DFT results

compound	case	theory	remark	result
CHC(O)CHCC adsorbed on the Rh (100) facet	-	RPBE//rev-vdW-DF2	the same calculation in rev-vdW-DF2 missed its lab check	formation energy w.r.t. CH$_4$(g) + H$_2$O(g) + H$_2$(g) 7.81 eV
H(ads) on Ru(10-15) with an existing CH$_3$ coverage of 7.4 nm⁻²	cell cross-section 1.35 nm^2	RPBE//rev-vdW-DF2	the same calculation in rev-vdW-DF2 missed its lab check on clean surfaces	H$_2$(g)-referenced formation energy -0.25 eV; shift in adsorption energy vs. the clean surface (positive if weaker) 0.28 eV